DFT results

When wide sample 7 of the contact of amorphous Ti$_{0.50}$Si$_{0.50}$ on silicon with Si replaced by As at plane 4, site 1 (4 Si neighbours) is calculated with r²SCAN (VASP, relaxed), the segregation energy from the bulk is -0.554 eV, the shift of the electron barrier is -0.379 eV and the volume added by the dopant is 1.46 Å³.
When In for Si in plane 4 (site 1, with 4 Si as neighbours) at a contact of amorphous Co0.50Si0.50 on Si, sample 1 is calculated with r²SCAN (our DFT code, on VASP's structure, spin orbit: False), the segregation energy from the bulk is -0.512 eV and the shift of the electron barrier is 0.056 eV.